First-principles data

Compound & Space group & Case & Functional & Largest local spin magnetic moment μ$_{spin}$ [μ_B] \\
\hline
tetragonal FrMnP & P4/nmm & - & hybrid DFT (HSE06) & 3.863 \\
cubic Ca$_{2}$NiO$_{4}$ & Fd$\bar{3}$m & in the unit cell of Sr$_{2}$NiO$_{4}$ & DFT-PBEsol & 1.967 \\